DFT-PBEsol predicts that a (11-20)-oriented surface of Ba$_{4}$IrCuZn$_{2}$ (P-6m2, hexagonal) (4.4 Å film) has a surface energy σ of 0.52 J/m2.
vdW-DF2 gives a $\mathrm{Cu_{Ir}}$ center in TiIrCoAl (P4mm, tetragonal) (1 in 8) (remark: doubtful: it includes the strain energy of another functional's geometry) a substitutional energy of 1.26 eV.